DFT results

compound & symmetry & system & theory & result \\
\hline
α-quartz SiO2 & P3221 & C on O's site, charge -2, C1 symmetry, local vibrational mode: the only one, in a phonon gap & DFT (r2SCAN) & angle between the c axis and the displacement of the defect C atom 57 deg \\
4H-silicon carbide & - & pair made of N at an interstitial site and a C interstitial, 4H polytype, charge -1, C1 symmetry, local vibrational mode: the 2nd highest of 7, shared by the defect's N and C & DFT (r2SCAN) & angle between the c axis and the displacement of the defect C atom 65 deg \\
wurtzite GaN & P63mc & Mg on Ga's site next to Sc on Ga's site, charge -1, Cs symmetry, local vibrational mode: the 3rd highest of 3, in a phonon gap & DFT (r2SCAN) & angle between the c axis and the displacement of the defect Mg atom 34 deg \\